Calculated properties

[r2SCAN ΔSCF on r2SCAN+rVV10 geometries] (101) facet of SiO2 in the α-cristobalite phase capped with 4.9 F per nm², N atom (bonded to 2 C and Zr, and to Si of the surface) of intact adsorbed Zr(NMe2)4, at a coverage of 0.61/nm² (remark: its lab check passed, but had no case like this; at best metastable, as a reacted form is lower): N 1s core ionization energy (relative to the vacuum level of the surface with no adsorbate, calibrated using one experimental peak) = 405.24 eV
[r2SCAN ΔSCF on r2SCAN+rVV10 geometries] hydroxylated (-111) face of monoclinic-phase ZrO2 bearing 4.5 bridging OH groups per square nanometer, N atom (in C10H31N5Ta; bonded to H, 2 C and Ta; donating an H bond to O) of reacted Ta(NMe2)5 (turned into C10H31N5Ta (with H from the slab, on O)), at a coverage of 0.75/nm² (remark: its lab check passed, but had no case like this; other products may be lower): N 1s core ionization energy (relative to the vacuum level of the surface with no adsorbate, calibrated using one experimental peak) = 404.21 eV
[HSE06 ΔSCF on r2SCAN+rVV10 geometries] clean AlN(10-10) slab, surface N atom (bonded to 3 Al, and to Ga of the adsorbate; 0.1 Å above the adsorbate-free surface's top heavy atom; one of 2 alike) beside reacted GaEt3 (split into C4H10Ga (on Al and N) and C2H5 (on Al)), at a coverage of 1.08/nm² (remark: its lab check passed, but had no case like this; other products may be lower): N 1s core ionization energy (relative to the vacuum level of the surface with no adsorbate, calibrated using one experimental peak) = 401.34 eV, N 1s binding energy shift relative to the substrate peak = 0.22 eV
[r2SCAN ΔSCF on r2SCAN+rVV10 geometries] adsorbate-free β-Si3N4(0001), N atom (bonded to 2 C and Zr, and to Si of the surface; one of 3 alike) of intact adsorbed ZrCp(NMe2)3, at a coverage of 0.67/nm² (remark: its lab check passed, but had no case like this; the surface is metastable, as it has a lower form; partly dissociated, with a bond stretched by over 18%): N 1s core ionization energy (relative to the vacuum level of the surface with no adsorbate, calibrated using one experimental peak) = 404.63 eV, N 1s binding energy shift relative to the substrate peak = 1.99 eV, N 1s CLS in the initial-state approximation, relative to the substrate peak = 1.82 eV, final-state component of the N 1s CLS (referenced to the substrate line) = 0.17 eV
[r2SCAN ΔSCF on HSE06 geometries] a-Al2O3/a-InGaZn4O7 stack, added N atom (bonded to 1 H at 1.00 Å, 1 Ga at 1.88 Å, 1 Al at 1.90 Å and 1 Zn at 1.95 Å; 0.4 Å into the amorphous Al2O3 from the interface) at an O vacancy with added NH (charge 0; at the interface) in a stack (remark: atoms' shifts narrowly missed their lab check; one small model of the interface; includes a wider rearrangement of the stack; atoms move off their sites): core-level N 1s binding energy (on a scale that puts the mean O 1s line of the amorphous Al2O3 at 531 eV, calibrated to one measured line of each element) = 397.38 eV
[r2SCAN ΔSCF on r2SCAN+rVV10 geometries] chlorinated α-Al2O3(0001) surface with 5.1 nm⁻² terminal Cl and 5.1 nm⁻² bridging OH, N atom (in C6H18N3Zr; bonded to 2 C and Zr, and to Al of the surface) of the adsorbed product of the step O-H* + Zr(NMe2)4 → O-Zr(NMe2)3* + HNMe2, at a coverage of 0.73/nm² (remark: its lab check passed, but had no case like this; the product may have lower forms): N 1s core ionization energy (relative to the vacuum level of the surface with no adsorbate, calibrated using one experimental peak) = 405.82 eV